Computed values

- ordered AlSb0.5As0.5 (space group P-3m1), 2 + 2 superlattice: DFT (LDA) (remark: doubtful: it includes the strain energy of another functional's geometry) formation energy from the elements -0.12 eV/atom
- CuPdAu2Ni2Sn4 (space group P3m1), 2 + 2 superlattice: DFT-r2SCAN formation energy from the elements -0.13 eV/atom
- HfIr (space group P4/mmm): optB88-vdW formation energy from the elements -0.95 eV/atom; vs experimental value: HfIr (phase not stated): formation enthalpy -196.1 kJ/mol (crystal structure not reported)
- CuCNSe (space group P63mc): DFT-HSE06 formation energy from the elements 0.19 eV/atom